DFT results

* Au at the Σ13 (320)[001] symmetric tilt grain boundary in fcc Cu, solute on the Cu site 2.7 Å away from the interface plane, boundary area of 0.69 nm² per solute atom: DFT-r2SCAN (remark: this method missed its lab check) solute segregation energy, referenced to a substitutional site in bulk Cu (negative values favour segregation) -0.17 eV
* Mn at the coincidence interface of Cu(111) with Ta-terminated rock-salt TaN(111), substituting on the most open Cu site, one solute atom per 0.72 nm², matched at 13:9 surface cells, rotated by 13.9°, TaN strained by -2.3% and -2.3%: DFT-r2SCAN (remark: not checked against measurements; an idealized interface, with no sites tried inside the TaN; the partner has distorted) solute segregation energy, referenced to a substitutional site in bulk Cu (negative values favour segregation) -0.08 eV
* Cu(111)/bcc Ta(110) CSL heterointerface containing Rh, solute on the most open Cu site, interfacial coverage 1 atom / 0.78 nm², surface cells matched 14:10, rotation 10.2°, Ta strained 3.1% and -2.7%: DFT-r2SCAN (remark: not checked against measurements; an idealized interface, with no sites tried inside the Ta) solute segregation energy, referenced to a substitutional site in bulk Cu (negative values favour segregation) -0.86 eV
* Zn at the coincidence interface of Cu(001) with TiN(001), substituting for Cu 1.4 Å from the interface plane, one solute atom per 0.83 nm², matched at 13:9 surface cells, rotated by 33.7°, TiN strained by 1.5% and 1.5%: DFT-r2SCAN (remark: not checked against measurements; an idealized interface, with no sites tried inside the TiN) solute segregation energy, referenced to a substitutional site in bulk Cu (negative values favour segregation) -0.04 eV